According to the study of adsorption in HSE06 (starting from r2SCAN's structures), the (101) surface of Hf4Si3As5 (space group Pm) (remark: on one of two sides that nearly tie) has an energy of hydrogen adsorption with the Heyd–Scuseria–Ernzerhof (HSE06) functional of -0.66 eV, an OH adsorption energy (HSE06) of -1.91 eV and a HSE06 adsorption energy of H relative to that of OH of 1.25 eV.

According to the study of adsorption in HSE06 (starting from r2SCAN's structures), the (103) surface of Ni2Pt4Si3 (space group I4/mmm) has an energy of hydrogen adsorption with the Heyd–Scuseria–Ernzerhof (HSE06) functional of -0.06 eV, an energy of sulfur adsorption with the Heyd–Scuseria–Ernzerhof (HSE06) functional of -0.59 eV and a HSE06 adsorption energy of H relative to that of S of 0.53 eV.